## Ti2SnC MAX phase (P63/mmc), (10-12) facet
DFT (PBEsol) results
vacuum work function: 3.5 eV

## HfTiN2 (R-3m), (10-14) facet
r2SCAN meta-GGA results
vacuum work function: 2.4 eV